With rev-vdW-DF2//r2SCAN+rVV10, we obtain for the reaction [C4H12NSi]* + Ru(PhEt)(Et-chd) → [C4H12NSi]Ru(PhEt)* + Et-chd (Ru(PhEt)(Et-chd) = (1-ethyl-1,4-cyclohexadiene)(ethylbenzene)ruthenium) at a full inhibitor layer of bis(dimethylamino)dimethylsilane (bound by SiMe2(NMe2)2 + H* → SiC4H12N* + C2H7N; 2.1 per nm²), less one molecule per cell, on amorphous SiO$_{2}$ film surface with an areal OH density of 4.1/nm² (1.45 nm² cell) (remark: not checked against measurements; a spectator ligand has slipped on or left its metal; from a constrained structure, not a true saddle; one patch of a glass that a learned potential made; the reference layer relaxed to a lower form; the slab has a lower form; the true top may be higher) an apparent barrier (transition state vs. separated reactants) of 2.60 eV and a ΔE‡ (from the adsorbed state) of 3.57 eV.